[PBEsol] BaMnAu2 [P4/mmm, #123]: total magnetic moment per atom = 1.05 μB/atom
[MACE-MPA-0+D3(BJ) (machine-learned potential)] Al6Se5S [Cm, #8] (remark: without LO-TO splitting): highest Γ-point phonon frequency = 435 1/cm
[RPBE] SnHfS2Se2, sheet, on the lattice of SnGeS2Se2 (remark: doubtful): work function φ = 5.33 eV
[PET-OMat-S+D3(BJ) (machine-learned potential)] anti-Ruddlesden-Popper Ba4Sb2O [I4/mmm]: elastic stiffness coefficient c44 = 16.52 GPa